Task: estimate the DFT (LDA) result for perovskite SrTiO3 with 3 La for Sr and 3 Al for Ti in 8 formula units (one quasi-random cell, stress-free) (remark: not checked against measurements).
Answer: total energy relative to the perovskite end members (0.625 SrTiO3 + 0.375 LaAlO3) 29.0 meV per formula unit